Simulation summary

1. ZrV2H4 [I41/a], +2.4% biaxial strain in the (110) plane: MACE-MPA-0 (machine-learned potential) E<sub>strained</sub> − E<sub>unstrained</sub> 7.958 meV per atom, mean in-plane normal stress in the tension-positive convention 6.123 GPa
2. ordered Mn<sub>3</sub>Si<sub>0.5</sub>Sn<sub>0.5</sub>C [P4/mmm], (001) in-plane biaxial strain of +2.4%, no out-of-plane cell relaxation: PET-OMat-S (machine-learned potential) E<sub>strained</sub> − E<sub>unstrained</sub> 12.56 meV per atom, mean in-plane normal stress in the tension-positive convention 6.317 GPa
3. ordered K<sub>0.5</sub>Na<sub>0.5</sub>ZnF<sub>3</sub> [Fm-3m], +3% [001] uniaxial strain: PW91 E<sub>strained</sub> − E<sub>unstrained</sub> 4.091 meV per atom, axial stress under uniaxial loading (tensile positive) 2.922 GPa
4. BiCuSCl<sub>2</sub> [Cmcm], -2% [010] uniaxial strain: GGA-PBEsol (remark: doubtful: it relaxed to a cell whose proportions differ from the given one's by over 8%) E<sub>strained</sub> − E<sub>unstrained</sub> 0.764 meV per atom, axial stress under uniaxial loading (tensile positive) -0.579 GPa